Calculated properties

KRuF6 (P312) by PBEsol (remark: doubtful) => mean electron effective mass 7.20 electron masses
LiYSe2 (P3m1) by r²SCAN => mean electron effective mass 0.81 electron masses
CsBiS2 (R-3m) by PBEsol => mean electron effective mass 0.23 electron masses
CsO4I (F-43m) by r²SCAN => mean electron effective mass 0.65 electron masses
HfSn2GeO8 (Pmmm) by r²SCAN => mean electron effective mass 0.28 electron masses
ordered Cs0.25Rb0.75CaAs0.5Sb0.5 (I4mm) by r²SCAN => mean electron effective mass 0.26 electron masses
LuIn3O4F4 (P1) by WC => mean electron effective mass 0.29 electron masses
GdScCu2O2Te2 (P4mm) by PBEsol => mean electron effective mass 0.98 electron masses
Rb6Cl2IBr3 (C2) by r²SCAN => mean electron effective mass 0.39 electron masses
MgGePN (I2_12_12_1) by LDA => mean electron effective mass 0.14 electron masses
NaLiSeO4 (F-43m) by WC => mean electron effective mass 0.65 electron masses
BaBeAsH (P3m1) by PBEsol+D3(BJ) => mean electron effective mass 0.78 electron masses
RbKAuP (P2_1/m) by HSE06 => mean electron effective mass 0.32 electron masses
HfSn2SSe5 (P3m1) by rVV10 => mean electron effective mass 0.40 electron masses
Hg2As3P (Pc) by HISS => mean electron effective mass 0.20 electron masses
YGaSe2 (Pm) by PBEsol+SOC (remark: doubtful) => mean electron effective mass 0.39 electron masses
CdZn2S3 (P3m1), +2.4% isotropic strain within the (11-20) plane by PBEsol => mean electron effective mass 0.14 electron masses
Na2HfTeO6 (R-3) by PBEsol => mean electron effective mass 0.53 electron masses
MgPbPAs (I2_12_12_1) by TASK => mean electron effective mass 0.13 electron masses
WTeCl4 (P-1) by r2SCAN+D3(BJ)-ATM (remark: doubtful) => mean electron effective mass 2.56 electron masses
ScInCdSe3 (Cmcm) by TM => mean electron effective mass 0.50 electron masses
SiCO4 (P1) by HSE06 => mean electron effective mass 0.60 electron masses
Sr3PbS4 (Pm-3m) by r²SCAN => mean electron effective mass 0.20 electron masses
Rb2CaCd2Te4 (C2/m) by HSE06 => mean electron effective mass 0.23 electron masses